First-principles data

## Co1 Fe2 Pt5 (Pbam, No. 55)
DFT (r2SCAN) results
volume: 14.2 Å³ per atom

## ZnBeGe2N4 (Pc)
DFT (r2SCAN) results
density: 5.59 g/cm³
energy above competing phases: 23 meV/atom
cohesive energy: 4.55 eV/atom

## Ag2 Cd1 Ge1 S3 Te1 (Cm, No. 8)
r2SCAN+rVV10 results
calculated band gap: 0.53 eV

## Al1 C2 Nb4 (130) surface (Cmcm, No. 63)
DFT-PBEsol results
work function: 4.30 eV